Relaxed structures from a DFT study of Ni on Si's site at the Frank partial of vacancy type in Si (Fd-3m)

They can include metastable forms and reference structures, such as a clean host or a free molecule. Learned potentials proposed many of the starting structures, and made any amorphous part.

The defect in the dipole's cell (NiSi615, charge -2), relaxed in r2SCAN:
616
Lattice="21.269 -20.057 -2.2998 19.0102 20.057 1.6686 0 0 15.3992" pbc="T T T"
Si 34.008 -6.024 -0.563
Si 33.993 -3.625 -0.563
Si 29.58 -3.091 -0.564
Si 36.239 -2.783 -0.591
Si 36.224 -0.387 -0.599
Si 31.825 -7.014 -0.516
Si 22.99 -13.384 -0.355
Si 23.024 -11.031 -0.361
Si 29.707 -10.586 -0.437
Si 25.253 -10.156 -0.391
Si 25.29 -7.797 -0.394
Si 20.73 -7.3 -0.357
Si 27.48 -6.788 -0.432
Si 20.726 -4.994 -0.356
Si 27.513 -4.41 -0.421
Si 22.926 -4.222 -0.365
Si 18.604 -1.136 -0.373
Si 18.422 -17.279 -0.322
Si 20.698 -16.526 -0.335
Si 20.734 -14.175 -0.332
Si 16.172 -13.323 -0.292
Si 16.193 -10.961 -0.288
Si 18.474 -10.342 -0.324
Si 18.492 -8.024 -0.335
Si 14.015 -6.879 -0.29
Si 14.034 -4.544 -0.328
Si 16.34 -4.167 -0.345
Si 22.739 -1.943 -0.317
Si 24.843 -1.129 -0.27
Si 11.757 -9.715 -0.189
Si 11.726 -7.327 -0.159
Si 24.816 1.139 -0.17
Si 7.354 -6.055 -0.079
Si 7.387 -3.636 -0.037
Si 9.657 -2.886 -0.043
Si 0.559 0.39 0.035
Si 27.081 1.388 -0.017
Si 2.809 -0.382 0.053
Si 7.31 0.44 0.138
Si 9.546 -0.347 0.247
Si 13.181 -1.364 1.276
Si 32.738 -0.412 1.316
Si 39.682 -0.38 1.316
Si 30.413 0.412 1.291
Si 37.429 0.392 1.302
Si 30.679 -6.249 1.409
Si 30.624 -3.798 1.45
Si 32.828 -2.846 1.362
Si 15.459 -1.136 1.43
Si 30.579 2.923 1.371
Si 32.855 3.657 1.385
Si 32.909 6.072 1.42
Si 26.365 -13.252 1.543
Si 26.393 -10.875 1.531
Si 28.57 -9.865 1.492
Si 28.603 -7.475 1.494
Si 24.119 -7.144 1.539
Si 24.128 -4.819 1.546
Si 26.321 -3.893 1.535
Si 15.44 1.129 1.526
Si 28.557 7.351 1.494
Si 28.519 9.737 1.523
Si 21.852 -17.288 1.586
Si 24.112 -16.489 1.577
Si 17.309 -14.128 1.624
Si 24.137 -14.125 1.567
Si 19.586 -13.425 1.597
Si 19.618 -11.086 1.596
Si 21.871 -10.318 1.568
Si 15.107 -10.091 1.645
Si 21.894 -7.986 1.563
Si 15.106 -7.747 1.63
Si 17.395 -7.239 1.594
Si 17.42 -4.941 1.581
Si 19.639 -4.226 1.573
Si 12.963 -3.652 1.596
Si 19.621 -1.919 1.562
Si 26.107 -1.605 1.604
Si 21.767 -1.155 1.618
Si 17.55 1.948 1.599
Si 26.275 6.877 1.615
Si 24.082 10.971 1.618
Si 24.091 13.335 1.63
Si 12.834 -10.644 1.719
Si 21.743 1.146 1.678
Si 17.365 4.227 1.677
Si 23.972 4.164 1.65
Si 12.775 4.425 1.74
Si 26.28 4.536 1.65
Si 19.567 5 1.664
Si 19.551 7.308 1.675
Si 14.99 7.812 1.717
Si 21.792 8.031 1.653
Si 15.014 10.173 1.724
Si 21.8 10.351 1.652
Si 17.245 11.044 1.692
Si 17.268 13.398 1.695
Si 19.526 14.185 1.671
Si 19.55 16.537 1.682
Si 21.826 17.289 1.67
Si 8.41 -7 1.829
Si 10.654 -6.369 1.791
Si 10.659 -3.95 1.839
Si 27.829 0.01 1.787
Si 23.9 1.89 1.778
Si 12.798 6.804 1.759
Si 10.549 10.628 1.786
Si 3.969 -3.554 1.918
Si 6.241 -2.803 1.906
Si 10.692 3.149 1.937
Si 6.226 3.663 1.941
Si 6.237 6.059 1.916
Si 8.415 7.064 1.884
Si 6.19 -0.388 2.036
Si 3.951 0.406 1.989
Si 3.99 2.801 1.952
Si 10.566 0.682 2.229
Ni 29.493 -0.488 3.137
Si 12.609 -0.114 3.143
Si 36.25 -2.784 3.246
Si 36.278 -0.389 3.207
Si 34.03 0.396 3.182
Si 31.835 -7.033 3.308
Si 34.014 -6.029 3.278
Si 34.008 -3.632 3.265
Si 29.457 -2.861 3.334
Si 34.004 2.815 3.292
Si 36.277 3.563 3.275
Si 29.708 -10.588 3.409
Si 27.462 -6.776 3.424
Si 27.555 -4.405 3.439
Si 16.457 -1.899 3.375
Si 14.229 1.587 3.446
Si 29.656 3.986 3.362
Si 29.628 6.392 3.396
Si 31.868 7.027 3.361
Si 18.425 -17.278 3.523
Si 20.7 -16.526 3.514
Si 20.734 -14.176 3.517
Si 22.99 -13.385 3.495
Si 23.023 -11.034 3.489
Si 18.48 -10.336 3.526
Si 25.249 -10.158 3.461
Si 18.499 -8.018 3.515
Si 25.287 -7.801 3.459
Si 20.738 -7.293 3.493
Si 20.738 -4.986 3.494
Si 14.034 -4.545 3.522
Si 16.34 -4.168 3.505
Si 22.943 -4.216 3.482
Si 22.815 -1.932 3.53
Si 18.601 -1.137 3.474
Si 18.562 1.163 3.526
Si 25.186 7.757 3.539
Si 25.175 10.104 3.533
Si 27.445 10.669 3.465
Si 16.183 -13.316 3.558
Si 16.2 -10.955 3.562
Si 14.015 -6.879 3.56
Si 24.946 -1.14 3.562
Si 20.709 1.927 3.582
Si 27.374 3.583 3.553
Si 13.976 3.871 3.64
Si 20.668 4.234 3.582
Si 16.167 4.821 3.612
Si 22.889 4.946 3.571
Si 16.158 7.149 3.633
Si 22.896 7.246 3.571
Si 18.387 7.994 3.605
Si 18.399 10.327 3.61
Si 20.654 11.095 3.582
Si 20.675 13.435 3.589
Si 16.118 14.142 3.623
Si 22.954 14.138 3.563
Si 16.132 16.507 3.623
Si 18.395 17.3 3.609
Si 11.757 -9.715 3.662
Si 11.726 -7.327 3.692
Si 25.038 1.119 3.658
Si 11.661 7.503 3.696
Si 11.691 9.894 3.696
Si 13.871 10.897 3.654
Si 13.887 13.277 3.652
Si 7.354 -6.055 3.77
Si 7.386 -3.636 3.813
Si 9.657 -2.886 3.807
Si 27.38 1.233 3.767
Si 9.556 6.329 3.807
Si 2.808 -0.382 3.901
Si 0.558 0.391 3.88
Si 7.363 2.878 3.869
Si 9.545 3.897 3.855
Si 7.308 0.441 3.986
Si 9.544 -0.347 4.096
Si 30.762 0.337 4.846
Si 30.665 -3.86 5.133
Si 13.18 -1.364 5.125
Si 32.973 -0.408 5.119
Si 37.433 0.393 5.145
Si 30.707 -6.287 5.234
Si 32.865 -2.848 5.183
Si 39.684 -0.378 5.165
Si 30.636 2.872 5.247
Si 32.879 3.664 5.236
Si 28.572 -9.869 5.341
Si 28.61 -7.48 5.328
Si 15.458 -1.136 5.278
Si 32.925 6.076 5.268
Si 28.56 7.351 5.341
Si 21.853 -17.288 5.436
Si 24.112 -16.489 5.427
Si 24.137 -14.126 5.417
Si 19.591 -13.422 5.448
Si 26.365 -13.253 5.393
Si 19.62 -11.083 5.446
Si 26.394 -10.876 5.379
Si 21.873 -10.315 5.419
Si 21.895 -7.984 5.416
Si 17.396 -7.238 5.443
Si 24.119 -7.14 5.39
Si 17.421 -4.94 5.429
Si 24.126 -4.814 5.405
Si 19.642 -4.225 5.42
Si 26.317 -3.886 5.369
Si 12.962 -3.652 5.445
Si 19.634 -1.918 5.398
Si 21.784 -1.156 5.446
Si 15.44 1.129 5.374
Si 17.55 1.948 5.444
Si 26.281 6.865 5.446
Si 28.52 9.737 5.373
Si 17.316 -14.123 5.474
Si 15.107 -10.092 5.495
Si 15.106 -7.747 5.48
Si 26.109 -1.595 5.526
Si 21.778 1.145 5.487
Si 23.947 1.879 5.543
Si 17.365 4.227 5.524
Si 23.976 4.159 5.486
Si 26.283 4.52 5.461
Si 19.568 5.001 5.509
Si 19.551 7.308 5.523
Si 21.792 8.031 5.498
Si 21.8 10.351 5.5
Si 17.244 11.045 5.54
Si 24.082 10.972 5.465
Si 24.09 13.336 5.479
Si 17.267 13.398 5.542
Si 19.525 14.186 5.519
Si 19.55 16.537 5.529
Si 21.826 17.29 5.518
Si 12.834 -10.647 5.569
Si 10.654 -6.369 5.641
Si 12.773 4.426 5.59
Si 12.797 6.805 5.607
Si 14.989 7.812 5.566
Si 15.014 10.173 5.571
Si 10.554 10.617 5.626
Si 8.409 -7 5.679
Si 10.658 -3.949 5.689
Si 8.414 7.063 5.733
Si 3.969 -3.554 5.767
Si 6.24 -2.802 5.755
Si 27.776 0.058 5.825
Si 3.951 0.407 5.838
Si 3.989 2.801 5.802
Si 10.69 3.15 5.786
Si 6.225 3.663 5.791
Si 6.237 6.058 5.765
Si 6.19 -0.388 5.885
Si 10.563 0.682 6.078
Si 29.807 -0.675 6.781
Si 12.607 -0.114 6.991
Si 34.104 0.407 7.042
Si 34.023 -6.037 7.127
Si 34.021 -3.641 7.096
Si 29.607 -3.13 7.099
Si 36.263 -2.786 7.095
Si 36.327 -0.391 7.08
Si 34.029 2.821 7.14
Si 36.295 3.569 7.128
Si 31.844 -7.041 7.151
Si 16.465 -1.897 7.218
Si 29.641 3.978 7.18
Si 29.623 6.392 7.246
Si 31.867 7.023 7.206
Si 22.993 -13.382 7.346
Si 23.026 -11.03 7.339
Si 29.709 -10.591 7.258
Si 25.254 -10.155 7.31
Si 25.291 -7.796 7.307
Si 20.733 -7.297 7.344
Si 27.481 -6.786 7.269
Si 20.729 -4.99 7.346
Si 27.518 -4.408 7.281
Si 22.929 -4.216 7.334
Si 18.611 -1.137 7.312
Si 14.227 1.587 7.293
Si 27.444 10.669 7.314
Si 18.435 -17.277 7.378
Si 20.706 -16.524 7.366
Si 20.738 -14.173 7.368
Si 16.18 -13.322 7.407
Si 16.195 -10.96 7.412
Si 18.476 -10.34 7.376
Si 18.494 -8.021 7.366
Si 14.016 -6.878 7.409
Si 14.035 -4.543 7.371
Si 16.342 -4.166 7.353
Si 22.769 -1.935 7.388
Si 24.882 -1.122 7.432
Si 18.582 1.164 7.359
Si 20.735 1.927 7.403
Si 27.34 3.656 7.405
Si 20.667 4.233 7.425
Si 22.888 4.942 7.409
Si 22.898 7.243 7.413
Si 25.188 7.751 7.376
Si 25.174 10.1 7.377
Si 20.654 11.095 7.43
Si 20.675 13.435 7.438
Si 22.953 14.139 7.411
Si 11.757 -9.715 7.51
Si 11.726 -7.327 7.54
Si 24.876 1.145 7.533
Si 13.976 3.872 7.488
Si 16.167 4.822 7.459
Si 16.158 7.149 7.481
Si 11.662 7.502 7.546
Si 18.386 7.994 7.452
Si 11.692 9.893 7.543
Si 18.398 10.327 7.459
Si 13.873 10.895 7.503
Si 13.89 13.273 7.496
Si 16.121 14.141 7.471
Si 16.136 16.506 7.467
Si 18.398 17.3 7.457
Si 7.353 -6.053 7.619
Si 7.385 -3.635 7.662
Si 9.656 -2.885 7.657
Si 0.56 0.391 7.731
Si 27.159 1.356 7.667
Si 7.362 2.877 7.72
Si 9.545 3.897 7.706
Si 9.556 6.329 7.656
Si 2.809 -0.382 7.751
Si 7.306 0.44 7.838
Si 9.544 -0.346 7.948
Si 30.738 0.354 8.787
Si 32.973 -0.417 8.934
Si 30.724 -3.878 9.039
Si 32.905 -2.857 9.031
Si 13.183 -1.363 8.972
Si 39.703 -0.38 9.026
Si 37.463 0.395 9.012
Si 30.715 -6.309 9.085
Si 15.462 -1.135 9.122
Si 30.617 2.9 9.073
Si 32.884 3.653 9.079
Si 32.917 6.072 9.117
Si 26.365 -13.254 9.243
Si 26.394 -10.877 9.23
Si 28.574 -9.874 9.191
Si 28.61 -7.485 9.183
Si 24.122 -7.136 9.238
Si 26.313 -3.861 9.223
Si 15.447 1.13 9.215
Si 28.555 7.354 9.188
Si 28.518 9.741 9.223
Si 21.853 -17.289 9.291
Si 24.112 -16.49 9.279
Si 17.313 -14.125 9.325
Si 24.137 -14.126 9.269
Si 19.59 -13.423 9.298
Si 19.619 -11.084 9.296
Si 21.873 -10.314 9.268
Si 15.103 -10.095 9.344
Si 21.895 -7.982 9.264
Si 15.103 -7.75 9.329
Si 17.392 -7.241 9.293
Si 17.415 -4.943 9.28
Si 24.123 -4.808 9.25
Si 19.634 -4.226 9.272
Si 12.963 -3.65 9.294
Si 19.612 -1.92 9.253
Si 21.755 -1.152 9.306
Si 17.56 1.948 9.28
Si 23.955 4.179 9.341
Si 26.261 4.555 9.323
Si 26.269 6.891 9.303
Si 21.792 8.03 9.343
Si 21.799 10.35 9.347
Si 24.081 10.971 9.31
Si 24.089 13.336 9.326
Si 12.831 -10.649 9.418
Si 26.074 -1.572 9.375
Si 21.715 1.149 9.355
Si 23.861 1.907 9.434
Si 17.365 4.227 9.371
Si 12.775 4.425 9.44
Si 19.567 5 9.355
Si 19.551 7.308 9.369
Si 14.99 7.811 9.416
Si 15.015 10.171 9.421
Si 17.246 11.043 9.39
Si 17.269 13.397 9.391
Si 19.527 14.185 9.369
Si 19.552 16.537 9.379
Si 21.827 17.29 9.369
Si 8.408 -6.995 9.527
Si 10.654 -6.368 9.49
Si 10.659 -3.948 9.538
Si 12.799 6.804 9.457
Si 10.558 10.611 9.478
Si 3.967 -3.555 9.619
Si 6.239 -2.803 9.606
Si 10.693 3.149 9.636
Si 6.224 3.662 9.642
Si 6.237 6.057 9.615
Si 8.415 7.061 9.583
Si 6.185 -0.388 9.737
Si 27.695 0.13 9.677
Si 3.944 0.406 9.693
Si 3.988 2.8 9.653
Si 10.57 0.682 9.929
Si 29.715 -0.664 10.651
Si 12.617 -0.111 10.841
Si 36.267 -2.785 10.948
Si 36.308 -0.39 10.921
Si 34.075 0.406 10.888
Si 31.848 -7.039 11.013
Si 34.026 -6.037 10.979
Si 34.031 -3.641 10.963
Si 29.586 -3.129 10.959
Si 34.022 2.821 10.993
Si 36.291 3.567 10.977
Si 29.622 3.972 11.036
Si 29.711 -10.592 11.109
Si 27.477 -6.789 11.119
Si 27.505 -4.41 11.131
Si 16.452 -1.898 11.07
Si 14.242 1.588 11.141
Si 29.618 6.392 11.089
Si 31.862 7.019 11.057
Si 18.421 -17.279 11.232
Si 20.698 -16.527 11.217
Si 20.733 -14.176 11.219
Si 22.99 -13.384 11.196
Si 23.024 -11.032 11.189
Si 18.474 -10.342 11.226
Si 25.253 -10.157 11.159
Si 18.493 -8.023 11.215
Si 25.287 -7.797 11.157
Si 20.732 -7.298 11.193
Si 20.726 -4.991 11.194
Si 14.032 -4.545 11.221
Si 16.337 -4.168 11.203
Si 22.926 -4.217 11.183
Si 22.753 -1.937 11.237
Si 18.593 -1.136 11.167
Si 18.549 1.165 11.217
Si 25.177 7.768 11.232
Si 25.17 10.113 11.229
Si 27.441 10.675 11.162
Si 16.176 -13.324 11.257
Si 16.193 -10.961 11.262
Si 14.013 -6.88 11.259
Si 24.861 -1.116 11.29
Si 20.692 1.933 11.269
Si 27.318 3.669 11.256
Si 13.979 3.872 11.339
Si 20.656 4.239 11.278
Si 16.17 4.82 11.31
Si 22.874 4.956 11.267
Si 16.16 7.149 11.332
Si 22.889 7.254 11.267
Si 18.389 7.992 11.304
Si 18.398 10.326 11.31
Si 20.654 11.093 11.281
Si 13.895 13.271 11.348
Si 20.674 13.434 11.289
Si 16.124 14.139 11.323
Si 22.953 14.136 11.263
Si 16.14 16.503 11.319
Si 18.401 17.299 11.309
Si 11.755 -9.715 11.36
Si 11.725 -7.327 11.39
Si 24.835 1.15 11.389
Si 11.663 7.5 11.397
Si 11.695 9.891 11.396
Si 13.875 10.893 11.354
Si 7.353 -6.054 11.471
Si 7.386 -3.636 11.513
Si 9.657 -2.885 11.506
Si 27.11 1.377 11.546
Si 9.557 6.327 11.506
Si 2.806 -0.383 11.611
Si 0.554 0.39 11.598
Si 7.363 2.877 11.569
Si 9.546 3.895 11.555
Si 7.309 0.44 11.686
Si 9.546 -0.346 11.795
Si 30.703 0.372 12.637
Si 13.183 -1.362 12.825
Si 32.936 -0.412 12.782
Si 30.708 -6.296 12.94
Si 30.707 -3.86 12.911
Si 32.89 -2.851 12.884
Si 39.665 -0.379 12.885
Si 37.403 0.391 12.881
Si 30.606 2.909 12.926
Si 32.875 3.653 12.932
Si 28.574 -9.874 13.039
Si 28.61 -7.485 13.033
Si 15.462 -1.136 12.979
Si 32.912 6.072 12.968
Si 28.549 7.36 13.034
Si 21.852 -17.289 13.138
Si 24.112 -16.49 13.127
Si 24.137 -14.126 13.117
Si 19.584 -13.427 13.148
Si 26.365 -13.254 13.092
Si 19.616 -11.087 13.146
Si 26.394 -10.877 13.079
Si 21.871 -10.317 13.118
Si 21.893 -7.984 13.113
Si 17.391 -7.242 13.143
Si 24.12 -7.137 13.089
Si 17.415 -4.944 13.129
Si 24.121 -4.809 13.099
Si 19.632 -4.227 13.121
Si 26.309 -3.858 13.078
Si 12.963 -3.65 13.145
Si 19.602 -1.921 13.102
Si 15.445 1.13 13.076
Si 17.556 1.948 13.149
Si 28.515 9.744 13.068
Si 17.305 -14.13 13.176
Si 15.102 -10.095 13.194
Si 15.102 -7.751 13.179
Si 26.064 -1.569 13.218
Si 21.742 -1.152 13.155
Si 21.693 1.149 13.206
Si 17.365 4.227 13.226
Si 23.947 4.184 13.193
Si 26.25 4.569 13.177
Si 19.567 5 13.214
Si 26.262 6.902 13.151
Si 19.551 7.308 13.224
Si 21.791 8.031 13.202
Si 21.799 10.351 13.201
Si 17.245 11.044 13.243
Si 24.081 10.971 13.167
Si 24.09 13.336 13.179
Si 17.267 13.398 13.247
Si 19.525 14.185 13.222
Si 19.548 16.537 13.234
Si 21.825 17.289 13.222
Si 12.83 -10.649 13.267
Si 10.654 -6.369 13.34
Si 23.832 1.913 13.292
Si 12.776 4.426 13.291
Si 12.798 6.806 13.31
Si 14.99 7.812 13.268
Si 15.014 10.173 13.275
Si 10.559 10.611 13.33
Si 8.409 -6.999 13.378
Si 10.659 -3.949 13.389
Si 8.417 7.06 13.433
Si 3.969 -3.555 13.469
Si 6.241 -2.803 13.456
Si 27.682 0.133 13.522
Si 3.954 0.406 13.541
Si 3.99 2.8 13.503
Si 10.692 3.149 13.487
Si 6.226 3.662 13.491
Si 6.238 6.057 13.465
Si 6.193 -0.389 13.587
Si 10.566 0.682 13.778
Si 29.708 -0.604 14.534
Si 12.61 -0.114 14.692
Si 33.945 0.395 14.801
Si 36.274 3.56 14.829
Si 16.46 -1.898 14.926
Si 33.997 2.815 14.853
Si 29.612 3.993 14.888
Si 29.61 6.402 14.932
Si 31.857 7.02 14.908
Si 14.231 1.586 14.995
Si 27.444 10.669 15.015
Si 18.566 1.164 15.081
Si 20.714 1.929 15.144
Si 27.312 3.676 15.097
Si 20.664 4.235 15.135
Si 22.884 4.948 15.13
Si 22.894 7.248 15.124
Si 25.184 7.757 15.094
Si 25.173 10.105 15.085
Si 20.654 11.094 15.133
Si 20.675 13.434 15.14
Si 22.954 14.137 15.114
Si 13.977 3.871 15.19
Si 16.168 4.821 15.162
Si 16.159 7.149 15.183
Si 11.661 7.505 15.249
Si 18.387 7.993 15.155
Si 18.399 10.327 15.161
Si 13.871 10.898 15.208
Si 13.886 13.278 15.209
Si 16.118 14.143 15.177
Si 16.129 16.508 15.181
Si 18.392 17.3 15.164
Si 11.69 9.899 15.254
Si 7.364 2.877 15.419
Si 9.546 3.897 15.405
Si 9.557 6.329 15.357
